First-principles data

compound & space group & system & functional & result \\
\hline
hexagonal TiS (titanium monosulfide) & P$\bar{6}$m2, hexagonal & substitutional Au impurity at the Ti site (Au$_{Ti}$), substitution level 1/18 & HISS & density of states within about 0.4 eV of the Fermi level 0.199 states/eV per atom \\
BaMnAl3 & Pm-3m & - & r2SCAN meta-GGA & density of states within about 0.4 eV of the Fermi level 0.362 states/eV per atom; shear modulus (Hill average) 51.11 GPa; Young's modulus (Hill average) 123.5 GPa; elastic constant C11 193.2 GPa; elastic constant C12 9.37 GPa; elastic constant C44 33.75 GPa \\
ZrPd9Sb2 & P4/mmm & neutral Pd vacancy (site 1 of 4), 24-atom cell & LAK & density of states within about 0.4 eV of the Fermi level 0.459 states/eV per atom \\
tetragonal intermetallic La$_2$MnReIn$_{10}$ & I4/mmm, tetragonal & - & DFT-LDA & density of states within about 0.4 eV of the Fermi level 0.641 states/eV per atom; spin polarisation near the Fermi level -33.18 %; largest spin moment on one atom 2.881 μB \\
trigonal intermetallic ScFe$_8$Al$_3$ & P3m1, trigonal & substitutional Ga impurity at the Al site (Ga$_{Al}$) (next to 4 Al and 12 Fe), substitution level 1/9 & r2SCAN+rVV10 & density of states within about 0.4 eV of the Fermi level 0.664 states/eV per atom; spin polarisation near the Fermi level -29.94 %; net spin moment of the cell 54.29 μB; largest spin moment on one atom 2.548 μB \\
TiTaAl4 & Cmcm & - & LAK & density of states within about 0.4 eV of the Fermi level 0.389 states/eV per atom \\
monoclinic intermetallic Ag$_3$Al$_5$ & P2/m, monoclinic & neutral Al monovacancy (V$_{Al}$) (next to 4 Ag and 8 Al), calculated in a cell of 32 atoms & HSE06 hybrid DFT & density of states within about 0.4 eV of the Fermi level 0.293 states/eV per atom \\
monoclinic Sr$_2$CaNbO$_6$ (strontium calcium niobium oxide) & P2$_1$/c, monoclinic & neutral Nb monovacancy (V$_{Nb}$), calculated in a cell of 40 atoms & HSE06 hybrid DFT & density of states within about 0.4 eV of the Fermi level 0.103 states/eV per atom \\
trigonal Mo$_3$VS$_6$Se$_2$ & P3m1, trigonal & - & HSE06+D3(BJ) & density of states within about 0.4 eV of the Fermi level 0.053 states/eV per atom; spin polarisation near the Fermi level 24.93 %; largest spin moment on one atom 1.127 μB \\
cubic intermetallic ZrNbAl$_4$ & F$\bar{4}$3m, cubic & neutral Al monovacancy (V$_{Al}$), calculated in a cell of 24 atoms & r2SCAN meta-GGA & density of states within about 0.4 eV of the Fermi level 0.287 states/eV per atom \\
tetragonal intermetallic Fe$_3$Pt$_2$Ni$_5$ & P4/mmm, tetragonal & substitutional Al impurity at the Ni site (Al$_{Ni}$) (site 2 of 3), 20% Al substitution & HSE06 hybrid DFT & density of states within about 0.4 eV of the Fermi level 0.344 states/eV per atom; spin polarisation near the Fermi level -34.83 %; net spin moment of the cell 13.09 μB; largest spin moment on one atom 3.397 μB \\
Si3C4 & Imm2 & - & BEEF-vdW & density of states within about 0.4 eV of the Fermi level 0.108 states/eV per atom \\